Calculated properties

Crystal  Case  Theory  Remark  C_Q (e²qQ/h) of ¹¹⁵In [MHz]
amorphous InGaZnO4 with a low mass density of 4.75 g cm⁻³  In atom (bonded to 5 O at 2.07 to 2.24 Å), defect-free, quenched sample 7  HSE06 on r2SCAN geometries  such values missed their lab check, which had only other elements; a learned potential made the glass  -108